{"formula": "O3 Te1", "sg": "P6322", "xc": "RPA@r²SCAN", "energy relative to the R-3c structure [meV/atom]": 58.01}